hexagonal La2O3 (space group P-3m1), Zr on La's site next to a vacancy of O, charge -2, spin 3/2, on the O site with 4 La at a mean 2.39 Å, about C3v symmetry, nucleus: La with 7 O at 2.36 to 2.79 Å, 3.7 Å from the atom with the most spin | HSE06 (remark: hardly checked against measurements for such a metal; the orbital term is left out, and may be large; the isotropic part lacks core polarization) | isotropic part of the ¹³⁹La hyperfine tensor: 57.2 MHz | b(¹³⁹La) (A∥ = a_iso + 2b): 6.65 MHz